a-Ge–Si–Se (12 at.% Ge, 15 at.% Si and 73 at.% Se) was studied in r2SCAN+rVV10 (remark: a learned potential made the glass), where its harmonic specific heat at 100 K equals 0.220 J g⁻¹ K⁻¹, its harmonic specific heat at 150 K equals 0.269 J g⁻¹ K⁻¹, its harmonic specific heat at 200 K equals 0.297 J g⁻¹ K⁻¹, its harmonic specific heat at 250 K equals 0.314 J g⁻¹ K⁻¹, its harmonic specific heat at 300 K equals 0.324 J g⁻¹ K⁻¹ and its harmonic specific heat at 400 K equals 0.336 J g⁻¹ K⁻¹.

Within r2SCAN+rVV10, amorphous aluminum lanthanum oxide (La/(Al+La) = 0.25) (remark: a learned potential made the glass) is found to have a harmonic specific heat at 100 K of 0.198 J g⁻¹ K⁻¹, a harmonic specific heat at 150 K of 0.312 J g⁻¹ K⁻¹, a harmonic specific heat at 200 K of 0.408 J g⁻¹ K⁻¹, a harmonic specific heat at 250 K of 0.485 J g⁻¹ K⁻¹, a harmonic specific heat at 300 K of 0.545 J g⁻¹ K⁻¹ and a harmonic specific heat at 400 K of 0.627 J g⁻¹ K⁻¹.